crystal  symmetry  case  functional  root-mean-square displacement of Np along one axis at 0 K by HSE06 [Å]  root-mean-square displacement of Np along one axis at 298 K by HSE06 [Å]
Li8 Mg1 Np2 O12  P-1  element: Np  harmonic phonons in HSE06 (as a correction to r2SCAN's)  0.0263  0.064